Calculated properties

At the PET-OMAD-S (machine-learned potential) level, monoclinic InAl3AsSb3 (Cm, no. 8) shows an incompressibility of 51 GPa.